Calculated properties

According to ωB97M-V//r²SCAN+rVV10, the reaction [C2F3O2]* + MoO2Cl2 → Cl* + [C2F3O2]MoO2Cl at a full inhibitor layer of CF3COOH (bound by CF3COOH + OH* → C2O2F3* + H2O; 3.4 per nm²), less one molecule per cell, on amorphous SiO2 surface with an OH density of 4.1 nm⁻² (surface cell area 1.45 nm²) (remark: not checked against measurements; an unconfirmed saddle; one patch of a glass that a learned potential made; the slab has a lower form) has a TS energy relative to separated reactants of 0.78 eV and an activation energy from the adsorbed state of 1.54 eV.